Q: What does DFT-PBEsol give for orthorhombic Mg1 N4 Ni1 Th2 (space group Pmm2) (shear strain of +4.5% between the [001] and [100] directions)?
A: The D(E) averaged from about 0.2 eV below to about 0.2 eV above EF is 0.240 states/eV per atom, the strain energy is 3.298 meV atom⁻¹ and the τ is 1.593 GPa.

Q: What does DFT (LDA) give for tetragonal Mg3 Rh1 Sc4 (space group P4/mmm)?
A: The calculated VBM–CBM gap is 0.00 eV.

Q: What does DFT-PBEsol give for hexagonal In1 Mg3 (space group P6_3/mmc)?
A: The electron-phonon resistivity at 300 K is 9.0 micro-ohm cm.

Task: estimate the HSE06+D3 result for monoclinic Al2 Br1 Cl1 Se2 (space group Cm) (in the Al2Te2ClBr lattice) (remark: without LO-TO splitting).
Answer: highest-frequency Γ mode without LO–TO splitting 551 1/cm